compound; space group; functional; cell volume per atom [Å^3/atom]
Ge2TiSiO8; Pmmm, #47; vdW-DF3-opt2; 9.4